Computed values

| Compound | Case | Theory | Remark | Maximum guest harmonic frequency in the frozen-host approximation [cm-1] | Harmonic vibrational frequency of the guest's 2nd highest mode with the glass atoms frozen [cm-1] |
|---|---|---|---|---|---|
| low-density amorphous SiO₂ network | one Ne atom, saddle point at a single cell's diffusion bottleneck, in an Si9O9 ring, centered 2.68 Å from the closest atom of the guest-free glass, closest contact d(Ne–O) = 2.74 Å | r²SCAN+rVV10 | the glass is a bond-switching model | 140 | 40 |